DFT results

At the r2SCAN level, an In atom (bonded to 6 O at 2.07 to 2.61 Å) in amorphous phase of In-Ga-Zn-O with 4:1:1 cation stoichiometry (quenched structure 6, no defects) (remark: such values missed their lab check, which had only other elements; a learned potential made the glass) shows a quadrupole coupling C_Q of ¹¹⁵In of -357 MHz and a field-gradient asymmetry η of 0.29.
At the LAK on r²SCAN geometries level, an In atom (bonded to 6 O; 3.74 Å from the defect) at an O vacancy holding one H (charge -1; as H on metal; the missing O was bonded to 2 In, 1 Ga and 1 Zn; nearest metals Ga at 2.1 Å, In at 2.1 Å, Zn at 2.5 Å, In at 2.5 Å and In at 3.6 Å) in amorphous phase of In-Ga-Zn-O with 3:2:1 cation stoichiometry (remark: such values missed their lab check, which had only other elements; a learned potential made the glass; metals trap two of the electrons, and in HSE06 such forms are almost never as stable as charge +1; includes a lasting rearrangement of the glass; the sign means little, as η is near 1) shows a quadrupole coupling C_Q of ¹¹⁵In of 142 MHz.
According to LAK on r²SCAN geometries, an In atom (bonded to 6 O; to 5 O without the defect; 3.83 Å from the defect) at an O vacancy holding two H (charge 0; as two H on metals; the missing O was bonded to 2 In and 2 Ga; nearest metals Ga at 2.2 Å, Ga at 2.2 Å, In at 2.3 Å, In at 2.8 Å and In at 3.4 Å) in amorphous In-Ga oxide (In:Ga = 1:1) (remark: such values missed their lab check, which had only other elements; a learned potential made the glass) has a quadrupole coupling C_Q of ¹¹⁵In of -389 MHz.
At the HSE06 on r²SCAN geometries level, an In atom (bonded to 5 O at 2.04 to 2.23 Å) in amorphous oxide of In and Ga in the atomic ratio 2:1 (quenched structure 6, no defects) (remark: such values missed their lab check, which had only other elements; a learned potential made the glass) shows a quadrupole coupling C_Q of ¹¹⁵In of 221 MHz.
According to HSE06 on r²SCAN geometries, an In atom (bonded to 5 O; 3.28 Å from the defect) at interstitial H (charge +1; as a hydroxyl; nearest metals Zn at 2.4 Å, Zn at 2.5 Å, Zn at 2.6 Å, In at 2.7 Å and Zn at 3.0 Å) in amorphous oxide of In and Zn in the atomic ratio 1:2 (remark: such values missed their lab check, which had only other elements; a learned potential made the glass; the sign means little, as η is near 1) has a quadrupole coupling C_Q of ¹¹⁵In of -177 MHz.
According to r2SCAN, an In atom (bonded to 6 O at 2.08 to 2.37 Å) in amorphous In-Ga-Zn oxide (In:Ga:Zn = 1:2:1) (defect-free, quenched sample 8) (remark: such values missed their lab check, which had only other elements; a learned potential made the glass) has a quadrupole coupling C_Q of ¹¹⁵In of 202 MHz and a field-gradient asymmetry η of 0.84.
According to HSE06 on r²SCAN geometries, an In atom (bonded to 6 O; 3.37 Å from the defect) at an O vacancy holding one H (charge +1; as H on metal; the missing O was bonded to 4 In; nearest metals In at 2.1 Å, In at 2.1 Å, In at 2.5 Å, In at 2.9 Å and Zn at 3.7 Å) in amorphous In-Ga-Zn oxide (In:Ga:Zn = 10:1:1) (remark: such values missed their lab check, which had only other elements; a learned potential made the glass) has a quadrupole coupling C_Q of ¹¹⁵In of -214 MHz.
According to r2SCAN, an In atom (with a share of the trapped electrons; neighbours O at 2.10, 2.19, 2.34 and 2.63 Å; nearest metal Zn at 2.86 Å; 2.0 Å from the defect) at an O vacancy with one H 3.1 Å away (charge -1; as H on metal; the missing O was bonded to 1 In, 2 Ga and 1 Zn; the metals nearest to the vacant site are Zn at 1.6 Å, In at 2.0 Å, Ga at 2.3 Å, In at 3.2 Å and Ga at 3.4 Å) in amorphous InGaZnO4 of low density (5.24 g/cm³) (remark: such values missed their lab check, which had only other elements; a learned potential made the glass; it may ionize in a larger cell; metals trap two of the electrons, and in HSE06 such forms are almost never as stable as charge +1; the sign means little, as η is near 1) has a quadrupole coupling C_Q of ¹¹⁵In of -298 MHz and a field-gradient asymmetry η of 0.93.
According to HSE06 on r²SCAN geometries, an In atom (bonded to 5 O; to 6 O without the defect; 2.61 Å from the defect) at an O vacancy (charge +2; the missing O was bonded to 3 In and 1 Zn; nearest metals In at 2.3 Å, In at 2.5 Å, In at 2.6 Å, In at 2.8 Å and Zn at 2.9 Å) in amorphous In-Zn oxide (In:Zn = 2:1) (remark: such values missed their lab check, which had only other elements; a learned potential made the glass; includes a lasting rearrangement of the glass) has a quadrupole coupling C_Q of ¹¹⁵In of 201 MHz.
At the HSE06 on r²SCAN geometries level, an In atom (bonded to 6 O at 2.09 to 2.51 Å) in amorphous oxide of In and Zn in the atomic ratio 1:1 (quenched structure 5, no defects) (remark: such values missed their lab check, which had only other elements; a learned potential made the glass) shows a quadrupole coupling C_Q of ¹¹⁵In of 256 MHz.
According to HSE06 on r²SCAN geometries, an In atom (bonded to 6 O; 3.23 Å from the defect) at an O vacancy holding two H (charge +2; as one H on metal and a hydroxyl; the missing O was bonded to 3 In; nearest metals In at 2.0 Å, In at 2.1 Å, In at 2.3 Å, Zn at 3.4 Å and In at 3.6 Å) in amorphous oxide of In and Zn in the atomic ratio 5:1 (remark: such values missed their lab check, which had only other elements; a learned potential made the glass) has a quadrupole coupling C_Q of ¹¹⁵In of 110 MHz.
At the HSE06 on r²SCAN geometries level, an In atom (bonded to 6 O at 2.05 to 2.46 Å) in amorphous phase of In-Ga-Zn-O with 3:1:1 cation stoichiometry (quenched structure 5, no defects) (remark: such values missed their lab check, which had only other elements; a learned potential made the glass) shows a quadrupole coupling C_Q of ¹¹⁵In of -363 MHz.
At the r2SCAN level, an In atom (bonded to 6 O; 2.54 Å from the defect) at interstitial H (charge +1; as a hydroxyl; nearest metals In at 2.5 Å, In at 2.7 Å, In at 2.9 Å, In at 3.0 Å and In at 3.1 Å) in amorphous oxide of In and Ga in the atomic ratio 3:1 (remark: such values missed their lab check, which had only other elements; a learned potential made the glass) shows a quadrupole coupling C_Q of ¹¹⁵In of -136 MHz and a field-gradient asymmetry η of 0.72.
At the r2SCAN level, an In atom (neighbours O at 2.04, 2.15, 2.22 and 2.24 Å; H at 1.78 Å; nearest metal Ga at 3.07 Å; 1.78 Å from the defect) at an O vacancy holding one H (charge -1; as H on metal; the missing O was bonded to 2 In and 1 Ga; nearest metals In at 1.9 Å, Ga at 1.9 Å, In at 2.4 Å, Zn at 2.6 Å and Zn at 3.3 Å) in amorphous phase of In-Ga-Zn-O with 2:1:3 cation stoichiometry (remark: such values missed their lab check, which had only other elements; a learned potential made the glass; it may ionize in a larger cell; metals trap two of the electrons, and in HSE06 such forms are almost never as stable as charge +1; the sign means little, as η is near 1) shows a quadrupole coupling C_Q of ¹¹⁵In of -268 MHz and a field-gradient asymmetry η of 0.96.
At the HSE06 on r²SCAN geometries level, an In atom (bonded to 5 O; 3.52 Å from the defect) at interstitial H (charge -1; as a hydroxyl; nearest metals In at 2.5 Å, In at 2.7 Å, In at 2.9 Å, In at 2.9 Å and In at 3.1 Å) in In2O3 in the amorphous phase (remark: such values missed their lab check, which had only other elements; a learned potential made the glass; the structure isn't a minimum in HSE06; it may ionize in a larger cell; metals trap two of the electrons, and in HSE06 such forms are almost never as stable as charge +1) shows a quadrupole coupling C_Q of ¹¹⁵In of -171 MHz.
According to HSE06 on r²SCAN geometries, an In atom (with a share of the trapped electrons; neighbours O at 2.11, 2.20, 2.21 and 2.27 Å; nearest metal In at 3.02 Å; 3.26 Å from the defect) at interstitial H (charge -1; as a hydroxyl; nearest metals Zn at 2.4 Å, Zn at 2.5 Å, Ga at 2.9 Å, Ga at 3.2 Å and In at 3.3 Å) in amorphous phase of In-Ga-Zn-O with 3:1:2 cation stoichiometry (remark: such values missed their lab check, which had only other elements; a learned potential made the glass; it may ionize in a larger cell; metals trap two of the electrons, and in HSE06 such forms are almost never as stable as charge +1; includes a lasting rearrangement of the glass) has a quadrupole coupling C_Q of ¹¹⁵In of 311 MHz and a field-gradient asymmetry η of 0.36.
At the r2SCAN level, an In atom (bonded to 4 O at 2.03 to 2.10 Å) in amorphous phase of In-Ga-Zn-O with 5:1:6 cation stoichiometry (quenched structure 5, no defects) (remark: such values missed their lab check, which had only other elements; a learned potential made the glass) shows a quadrupole coupling C_Q of ¹¹⁵In of -180 MHz and a field-gradient asymmetry η of 0.72.
At the r2SCAN level, an In atom (bonded to 5 O; 3.64 Å from the defect) at an O vacancy holding two H (charge 0; as two H on metals; the missing O was bonded to 4 Zn; nearest metals Zn at 1.7 Å, Zn at 2.0 Å, Zn at 2.5 Å, Zn at 3.1 Å and Zn at 3.4 Å) in amorphous oxide of In and Zn in the atomic ratio 1:3 (remark: such values missed their lab check, which had only other elements; a learned potential made the glass; includes a lasting rearrangement of the glass) shows a quadrupole coupling C_Q of ¹¹⁵In of -114 MHz and a field-gradient asymmetry η of 0.03.
At the HSE06 on r²SCAN geometries level, an In atom (bonded to 6 O; to 5 O without the defect; 3.08 Å from the defect) at interstitial H (charge -1; as a hydroxyl; nearest metals Ga at 2.3 Å, Ga at 2.5 Å, In at 2.5 Å, Ga at 2.9 Å and In at 3.0 Å) in amorphous oxide of In and Ga in the atomic ratio 1:2 (remark: such values missed their lab check, which had only other elements; a learned potential made the glass; metals trap two of the electrons, and in HSE06 such forms are almost never as stable as charge +1; includes a lasting rearrangement of the glass) shows a quadrupole coupling C_Q of ¹¹⁵In of -290 MHz.
At the LAK on r²SCAN geometries level, an In atom (bonded to 5 O and 1 H; to 5 O without the defect; 1.90 Å from the defect) at interstitial H (charge -1; as H on metal; nearest metals In at 1.8 Å, In at 1.9 Å, Zn at 2.7 Å, Zn at 3.4 Å and In at 3.4 Å) in amorphous phase of In-Ga-Zn-O with 5:1:3 cation stoichiometry (remark: such values missed their lab check, which had only other elements; a learned potential made the glass; usually not the lowest form at this charge; includes a lasting rearrangement of the glass) shows a quadrupole coupling C_Q of ¹¹⁵In of -194 MHz.
According to LAK on r²SCAN geometries, an In atom (bonded to 6 O; 2.03 Å from the defect) at an O vacancy with one H 6.0 Å away (charge -1; as H on metal; the missing O was bonded to 1 In and 2 Ga; the metals nearest to the vacant site are In at 2.0 Å, Zn at 2.3 Å, Ga at 2.5 Å, Ga at 3.0 Å and In at 3.1 Å) in amorphous phase of In-Ga-Zn-O with 2:3:1 cation stoichiometry (remark: such values missed their lab check, which had only other elements; a learned potential made the glass; it may ionize in a larger cell; metals trap two of the electrons, and in HSE06 such forms are almost never as stable as charge +1) has a quadrupole coupling C_Q of ¹¹⁵In of -210 MHz.